Calculated properties

At the r2SCAN meta-GGA level, orthorhombic Cu2HgIn2S5 in #20 shows a density of 5.39 g/cm³, an energy above competing phases of 7 meV/atom and a cohesive energy of 3.34 eV/atom.
At the r²SCAN+U level, triclinic Sr16AgNi15O48 in #1 shows an energy of formation of -1.82 eV/atom.
At the r2SCAN meta-GGA level, a (0001) slab of hexagonal Mn10Si3Sb3 in #189 shows a surface energy of 0.61 J/m2.
At the r2SCAN meta-GGA level, trigonal HfTaC in #156 (remark: the magnetic order is undecided) shows a net moment of 0.12 μB/atom.
According to r²SCAN+rVV10, a (111) slab of Nowotny–Juza lithium zinc phosphide (remark: may be polar) has a surface energy of 0.86 J/m2.
At the r2SCAN meta-GGA level, the hydrogen interstitial (H_i) in cubic Co28Al in #217 shows a binding energy of one added H atom of -0.36 eV, a volume that one added H atom takes up of 2.2 Å³, a change of the cell's net moment with one H atom added of -0.01 μB and a net moment lost on adding one H atom of 0.01 μB.
At the HSEsol level, Mg3Zn12SnTe16 in I-4m2 shows a net moment of 0.00 μB/atom.
According to HSE06 hybrid DFT, orthorhombic perovskite NdLuO3 (remark: without spin-orbit coupling) has a least vertical distance from the electrons' band to the next, near its edge, in HSE06, up to 5 eV of 0.55 eV.
At the HSEsol level, monoclinic Rb8Li8Mg7RuO16 in #8 shows a net moment of 0.00 μB/atom.
According to r²SCAN+rVV10, the (011) surface of Sc2TeSe2 in Immm has a semilocal electron affinity of 4.78 eV and a semilocal ionisation energy of 5.46 eV.
At the r2SCAN meta-GGA level, monoclinic Sr4Co3O10 in #14 shows an energy of formation of -2.15 eV/atom.
At the r2SCAN meta-GGA level, a dilute As dopant in tetragonal Ta4NbC4 in #87 shows a heat of solution of As of 3.03 eV, a heat of solution of As at saturation of 4.03 eV and a change of volume by one atom of As of 13.4 Å³.
At the r2SCAN meta-GGA level, cubic V6NiRh in #200 shows an energy of formation of -0.26 eV/atom.
At the r2SCAN meta-GGA level, monoclinic Zr2FeGe2 in #12 shows a net moment of 0.00 μB/atom.
According to r2SCAN meta-GGA, the (110) surface of Ta2Nb2Pd in I4/mmm has a surface energy of 2.28 J/m2.
At the r2SCAN meta-GGA level, a (105) slab of tetragonal Pu2Tl3 in #139 shows a surface energy of 0.64 J/m2.
According to r2SCAN meta-GGA, a (001) slab of tetragonal Ba3Er2O5Cl2 in #139 (remark: 4f levels left out) has a semilocal electron affinity of 1.52 eV and a semilocal ionisation energy of 5.75 eV.
At the r2SCAN meta-GGA level, a (210) slab of orthorhombic TaGe in #62 shows a work function of 4.42 eV.
According to r2SCAN meta-GGA, a (10-11) slab of alpha-titanium in #194 (remark: on (10−11)) has a barrier to splitting adsorbed H2O in r2SCAN of 0.14 eV, an energy of H2O's fragments side by side in r2SCAN of -3.43 eV and a transition-state energy for splitting H2O in r2SCAN of -0.873 eV.
According to HSE06 hybrid DFT, monoclinic Ba2GaGeP in #11 has a computed least direct gap of 0.56 eV and a computed band gap with spin-orbit coupling of 0.32 eV.
At the r²SCAN+U+rVV10 level, La3VO6 in Cmc21 shows a bulk modulus of 125 GPa.
According to r2SCAN meta-GGA, triclinic copper metavanadate (CuV2O6) in #2 has a shear modulus of 30 GPa and a Young's modulus of 72 GPa.
At the r²SCAN (on a learned potential's structures, which DFT didn't relax again where its forces were small, with any size correction from that potential's own relaxations) level, trirutile-type magnesium tantalate shows a migration barrier for O by vacancies in all three directions of 1.40 eV.
At the r2SCAN meta-GGA level, cubic Laves phase TmAl2 shows a shear modulus of 71 GPa and a Young's modulus of 168 GPa.